DFT results

crystal & space group & case & expt. & functional & remark & result \\
\hline
ordered MoS$_{1.25}$Se$_{0.5}$Te$_{0.25}$ & - & Va$_{\mathrm{Mo}}^{×}$ center (next to 5 S and 1 Te) in a sheet, 36-atom cell & - & SOGGA & doubtful: the moment doesn't fit the electron count, so bands are partly filled on this k-mesh & net μ$_{spin}$ per cell 1.477 Bohr magnetons; highest spin magnetic moment among all atomic sites 0.208 Bohr magnetons \\
TaCo$_2$Al$_5$ & I4/mmm & (100) face, 3.9 Å film & - & r2SCAN & - & mean nearest-neighbour (NN) spacing 2.467 Å; extent of the slab's atomic coordinates along the surface normal 2.108 Å; closest atom–atom distance 2.407 Å \\
ScTi$_2$PtN & I4/mcm & (100) face, 5.7 Å film & - & optB88-vdW & doubtful: it includes the strain energy of another functional's geometry & surface energy σ 2.1 J m⁻² \\
cesium nonachlorodibismuthate & P321 & Sb$_{\mathrm{Bi}}$ center, 1 in 4 & - & PET-OMat-S (machine-learned potential) & - & substitution energy 0.4 eV \\
Ta2AlC MAX phase & P63/mmc & Ag substituting for Ta, 1 in 16 & - & PBEsol & - & DOS near E$_F$ (about ±0.4 eV) 0.330 states/eV per atom \\
calcium tungsten oxide & I4$_1$/a & - & C44 33.609 GPa (single crystal), Poisson's ratio 0.31 (tetragonal, 293 K, Hill average of measured adiabatic single-crystal elastic constants), longitudinal speed of sound 4.697 km/s (tetragonal, 293 K, Hill average of measured adiabatic single-crystal elastic constants), transverse speed of sound 2.465 km/s (tetragonal, 295 K, Hill average of single-crystal elastic constants), Debye temperature 349.5 K (tetragonal, 293 K, from elastic constants, Hill average of measured adiabatic single-crystal elastic constants) & PBEsol & - & elastic stiffness coefficient c$_{44}$ 28.08 GPa; Poisson's ratio ν$_H$ in the Hill approximation 0.343; aggregate compressional wave velocity V$_P$ 4.386 km/s; isotropic aggregate V$_S$ 2.142 km/s; Debye temperature derived from elastic moduli 305.9 K \\
CuCo2Te4 & I41/amd & Sb substituting for Te, 1 in 16 & - & PBEsol & - & DOS near E$_F$ (about ±0.4 eV) 0.419 states/eV per atom \\
ordered Ga$_{0.5}$Al$_{0.5}$As$_{0.75}$Sb$_{0.25}$ & Cm & - & - & HSE06 & - & calculated E$_{gap}$ 0.7 eV \\
Hf$_2$VN$_3$ & P$\bar{3}$m1 & Va$_{\mathrm{N}}^{×}$ center (next to 6 Hf), 24-atom cell, from the pure elements & - & r2SCAN & doubtful & formation energy E$_f$ 2.7 eV \\
Cu$_5$Al$_2$ & R$\bar{3}$m & - & - & r2SCAN+rVV10 & - & DOS near E$_F$ (about ±0.2 eV) 0.266 states/eV per atom \\
ordered InTe$_{0.375}$Se$_{0.375}$S$_{0.25}$ & - & sheet & - & r2SCAN & doubtful & ionization energy 6.0 eV \\
Mg2Cd2Zn2Se5S & C2 & - & - & PBEsol & doubtful & static relative permittivity 9 \\